DFT results

Calculations on LiZnO in R-3m, No. 166 with an independent-particle absorption spectrum (r2SCAN, shifted to HSE06's gap) yield an independent-particle electronic dielectric constant of 6.08, an IPA birefringence Δn(0) in the static limit of 0.015, a long-wavelength refractive index (IPA) of 2.47 and a calculated offset of the absorption edge above Eg of 0.72 eV.
With r²SCAN, we obtain for Sm4O4Se3 in Amm2 a maximum thickness-shear electromechanical coupling coefficient k² of 41.6 %.
With r2SCAN+rVV10, averaged at 300 K, we obtain for CaZn2As2 in P-3m1, No. 164 an average hole effective mass of 0.33 mₑ.
Calculations on Pd2ZrIn in Fm-3m, No. 225 with PBE yield a volume per atom of 18.2 Å³ per atom.